DFT results

Within DFT-r2SCAN, Ta impurity in ScAl (space group Pm-3m) (rich limits set by the pure elements or spontaneous vacancies, ignoring other compounds) (remark: this method missed its lab check) is found to have an equilibrium activation energy for diffusion by the Sc vacancy mechanism, relative to its most stable site (Sc-rich limit) of 4.72 eV and an equilibrium activation energy for diffusion by the Sc vacancy mechanism, relative to its most stable site (Al-rich limit) of 1.94 eV.